Crystal	Symmetry	System	Theory	Result
ZnGeAsP	I2_12_12_1, orthorhombic	temperature: 900, bands: hse06, doping: 19	Boltzmann transport at a constant relaxation time (r²SCAN's bands fitted to HSE06's, with spin-orbit coupling)	S (ne = 10¹⁹ cm⁻³, T = 900 K, constant τ) -496 μV K⁻¹; electron inertial (conductivity) effective mass at 900 K for n = 10¹⁹ cm⁻³ 0.38 m₀; n-type complexity factor Nv*K* at 900 K and n = 10¹⁹ cm⁻³ 8.5; n-type PF_max (900 K, τ = 10 fs) 120.6 μW/(cm K²); (S²σ)_max for electron doping along the highest-PF axis (CRTA, τ = 10 fs, T = 900 K) 129.8 μW/(cm K²); ratio of the maximum n-type power factor along the best axis to the worst-axis power factor at the same carrier concentration and 900 K 1.2
AuScS2	R-3m	temperature: 900, bands: hse06, doping: 19	Boltzmann transport at a constant relaxation time (r²SCAN's bands fitted to HSE06's, with spin-orbit coupling)	S (ne = 10¹⁹ cm⁻³, T = 900 K, constant τ) -547 μV K⁻¹; electron inertial (conductivity) effective mass at 900 K for n = 10¹⁹ cm⁻³ 0.76 m₀; n-type complexity factor Nv*K* at 900 K and n = 10¹⁹ cm⁻³ 5.3; n-type PF_max (900 K, τ = 10 fs) 94.6 μW/(cm K²); (S²σ)_max for electron doping along the highest-PF axis (CRTA, τ = 10 fs, T = 900 K) 106.7 μW/(cm K²); ratio of the maximum n-type power factor along the best axis to the worst-axis power factor at the same carrier concentration and 900 K 1.5
ilmenite-type VCuO3	R-3, rhombohedral	temperature: 900, bands: hse06, doping: 19	Boltzmann transport at a constant relaxation time (r²SCAN's bands fitted to HSE06's, with spin-orbit coupling)	S (ne = 10¹⁹ cm⁻³, T = 900 K, constant τ) -663 μV K⁻¹; electron inertial (conductivity) effective mass at 900 K for n = 10¹⁹ cm⁻³ 4.37 m₀; n-type complexity factor Nv*K* at 900 K and n = 10¹⁹ cm⁻³ 1.6; n-type PF_max (900 K, τ = 10 fs) 44.8 μW/(cm K²); (S²σ)_max for electron doping along the highest-PF axis (CRTA, τ = 10 fs, T = 900 K) 55.4 μW/(cm K²); ratio of the maximum n-type power factor along the best axis to the worst-axis power factor at the same carrier concentration and 900 K 2.4
W2Bi3SbO12	P1, triclinic	temperature: 900, doping: 19	a constant relaxation time in r²SCAN with spin-orbit coupling	S (ne = 10¹⁹ cm⁻³, T = 900 K, constant τ) -465 μV K⁻¹; CRTA Seebeck coefficient α at nh = 10¹⁹ cm⁻³ and T = 900 K 545 μV K⁻¹
Zn3Te2Se	Imm2	temperature: 900, bands: hse06, doping: 19	Boltzmann transport at a constant relaxation time (r²SCAN's bands fitted to HSE06's, with spin-orbit coupling)	S (ne = 10¹⁹ cm⁻³, T = 900 K, constant τ) -199 μV K⁻¹; electron inertial (conductivity) effective mass at 900 K for n = 10¹⁹ cm⁻³ 0.17 m₀; n-type complexity factor Nv*K* at 900 K and n = 10¹⁹ cm⁻³ 0.8; n-type PF_max (900 K, τ = 10 fs) 19.7 μW/(cm K²); (S²σ)_max for electron doping along the highest-PF axis (CRTA, τ = 10 fs, T = 900 K) 32.0 μW/(cm K²); ratio of the maximum n-type power factor along the best axis to the worst-axis power factor at the same carrier concentration and 900 K 2.6
BaCu2GeS4	P3121	temperature: 900, bands: hse06, doping: 19	Boltzmann transport at a constant relaxation time (r²SCAN's bands fitted to HSE06's, with spin-orbit coupling)	S (ne = 10¹⁹ cm⁻³, T = 900 K, constant τ) -450 μV K⁻¹; electron inertial (conductivity) effective mass at 900 K for n = 10¹⁹ cm⁻³ 0.85 m₀; n-type complexity factor Nv*K* at 900 K and n = 10¹⁹ cm⁻³ 1.5; n-type PF_max (900 K, τ = 10 fs) 24.7 μW/(cm K²); (S²σ)_max for electron doping along the highest-PF axis (CRTA, τ = 10 fs, T = 900 K) 25.6 μW/(cm K²); ratio of the maximum n-type power factor along the best axis to the worst-axis power factor at the same carrier concentration and 900 K 1.1
TlIn5S7	P21/m	temperature: 900, bands: hse06, doping: 19	Boltzmann transport at a constant relaxation time (r²SCAN's bands fitted to HSE06's, with spin-orbit coupling)	S (ne = 10¹⁹ cm⁻³, T = 900 K, constant τ) -418 μV K⁻¹; electron inertial (conductivity) effective mass at 900 K for n = 10¹⁹ cm⁻³ 0.53 m₀; n-type complexity factor Nv*K* at 900 K and n = 10¹⁹ cm⁻³ 2.0; n-type PF_max (900 K, τ = 10 fs) 32.4 μW/(cm K²); (S²σ)_max for electron doping along the highest-PF axis (CRTA, τ = 10 fs, T = 900 K) 56.2 μW/(cm K²); ratio of the maximum n-type power factor along the best axis to the worst-axis power factor at the same carrier concentration and 900 K 9.6